Computed values

oxygen vacancy (V_O) in amorphous indium antimony oxide with In:Sb = 5:1, averaged over sites / DD-PBE0 (remark: a learned potential made the glass; not checked against measurements) / lowest single-hop migration barrier of the vacancy in charge state +2: 0.56 eV
pre-abstraction complex for Nb(CH3)3Cl2 + H → Nb(CH2)(CH3)2Cl2 + H2 (gas phase), calculated as a doublet / ωB97X-D3(BJ) / relative entropy at 298 K and 1 bar (vs. separated reactants): -55.4 J/(mol K) / overall charge on the first reactant's atoms by Hirshfeld (stockholder) partitioning: -0.03 e / net unpaired spin population on the atoms from the first reactant: 0.04
low-density amorphous InGaZnO4 (5.53 g/cm³), O atom (bonded to 2 In, 1 Ga and 1 Zn; 2.85 Å from the defect) at interstitial H (charge -1; as H on metal; nearest metals Ga at 1.5 Å, Ga at 2.7 Å, Ga at 2.8 Å, Ga at 3.2 Å and Zn at 3.3 Å) / HSE06 on r2SCAN geometries (remark: such values missed their lab check; a learned potential made the glass; usually not the lowest form at this charge; includes a lasting rearrangement of the glass) / ¹⁷O NMR quadrupolar coupling parameter C_Q: -2.15 MHz
gaseous CFCl, name: chlorofluoromethylene / G0W0@ωB97X-D3(BJ)//ωB97X-D3(BJ) (remark: not checked against measurements) / IE of occupied level 7, numbered from the top with degenerate levels merged: 22.5 eV / IE of occupied level 8, numbered from the top with degenerate levels merged: 27.2 eV / IE of occupied level 9, numbered from the top with degenerate levels merged: 40.3 eV
single adatom of Ti at a step of type A (square microfacet) on Co(0001) / transition-state theory on RPBE (remark: the same calculation in r2SCAN+rVV10 missed its lab check on barriers) / jump rate per path parallel to the step at its foot, 25 °C: 4.6e+08 s⁻¹ / jump rate per path parallel to the step at its foot, 100 °C: 2.6e+09 s⁻¹ / jump rate per path parallel to the step at its foot, 250 °C: 1.8e+10 s⁻¹ / jump rate per path parallel to the step at its foot, 400 °C: 5.4e+10 s⁻¹
rutile SnO2 in P42/mnm, Cr incorporated on the Sn sublattice, charge +2, spin 1, about C2v symmetry, nucleus: Cr with 6 O at 1.67 to 2.26 Å, part of the defect and with the most spin / PBEsol on HSE06 geometries (remark: transition-metal guests' couplings missed their lab check; the orbital term is left out, and may be large) / A_iso(⁵³Cr): 12.6 MHz / axial part (A∥ − A_iso)/2 of the ⁵³Cr hyperfine tensor: 12.5 MHz
a-In–Ga–Zn–O with cation ratio In:Ga:Zn = 1:3:2, Ga atom (bonded to 5 O and 1 H; to 5 O without the defect; 2.15 Å from the defect) at an O vacancy holding two H (charge +2; as one H on metal and a hydroxyl; the missing O was bonded to 1 Ga and 3 Zn; nearest metals Zn at 1.8 Å, Zn at 1.9 Å, Ga at 2.2 Å, Zn at 2.9 Å and Ga at 3.3 Å) / HSE06 on r2SCAN geometries (remark: such values missed their lab check; a learned potential made the glass) / ⁷¹Ga NMR quadrupolar coupling parameter C_Q: 32.1 MHz
CH2C(CH2)NH* → CH2C(CH2)N* + H* step on the (001) face of Al/Cu-terminated η2-CuAl, indexed with b < c < a / RPBE//rev-vdW-DF2 (remark: not checked against measurements) / reaction energy at infinite separation of the adsorbed species: 0.49 eV
amorphous In-Ga-Zn oxide (In:Ga:Zn = 2:1:2), Ga atom (bonded to 4 O; 3.73 Å from the defect) at an O vacancy holding two H (charge 0; as two H on metals; the missing O was bonded to 1 In, 1 Ga and 1 Zn; nearest metals Ga at 1.7 Å, Zn at 2.1 Å, In at 2.2 Å, Zn at 3.4 Å and Ga at 3.5 Å) / r²SCAN (remark: such values missed their lab check; a learned potential made the glass) / ⁷¹Ga NMR quadrupolar coupling parameter C_Q: 25.1 MHz / ηQ: 0.07
amorphous In-Zn mixed oxide with a molar In-to-Zn ratio of 1:5, Zn atom (bonded to 4 O at 1.84 to 2.07 Å), non-defective cell, melt-quench realization 3 / r2SCAN with semicore states (remark: such values missed their lab check; a learned potential made the glass) / ⁶⁷Zn quadrupolar coupling constant C_Q: 32.8 MHz
second intermediate of Si–N bond scission in SiF3–N(SiH3)2 (silicon nitride cluster model) by F⁻ in aqueous solution, 1 further explicit water, etchant at 1 mol/L, associative path; at this point: adduct / B3LYP-D4/C-PCM / Si–N distance to the leaving group: 1.788 angstrom / d(Si–O) of the new bond: 2.126 angstrom / angle θ between the newly formed bond and the bond to the leaving group (LG): 180 degrees
cubic Ta in Im-3m, O in an interstitial position neighboring a monovacancy / RPBE + defect scattering theory / residual resistivity per atomic percent in the dilute limit: 8.02 μΩ cm per at.%
cubic BN (F-43m) containing 2.7×10²¹ cm⁻³ substitutional Sn on B sites (3.12% site fraction), periodic charge-neutral doping, pristine r2SCAN lattice constants, SOC not included / r²SCAN (remark: not checked against measurements) / energy shift of the top of the valence band on doping, with the cores of the host atoms lined up: -0.013 eV / VBM spectral weight: 91 % / Sn character at the top of the valence band: 2.6 % / doping-induced conduction band edge shift (aligned at the host cores): -0.196 eV / remaining spectral weight at the bottom of the conduction band: 96 % / atom-projected weight of Sn at the conduction band edge EC: 12 %
bare Pd(111), ordered monolayer of the thiol C4H10S (R-SH → RS* + ½ H2, R = butyl), 3.81 molecules per nm², 1 per cell / r2SCAN+rVV10 on rev-vdW-DF2 geometries (remark: this kind of calculation missed its lab check; r2SCAN+rVV10's magnetism here may be an artefact; such changes were mostly too negative) / change in work function after coating (Δφ): -1.53 eV
single Ta adatom on monolayer h-BN under 1.5% of biaxial tension / rev-vdW-DF2 (remark: the same calculation in r2SCAN+rVV10 missed its lab check on metal adatoms; functionals disagree on its spin) / energy of adsorption from the free atom (negative for stable adsorption): -0.793 eV
Ni at the Rh(111)/TaN(0001) coincidence interface with Ta-terminated WC-type TaN, 1.00 nm² of interface per solute atom, surface cell ratio 16:13, relative rotation 13.9°, residual TaN strain 1.5% / 1.5% / RPBE (remark: not checked against measurements; an idealized interface, with no sites tried inside the TaN) / segregation energy at the most stable site, relative to a substitutional site in bulk Rh (negative = favorable segregation): -0.19 eV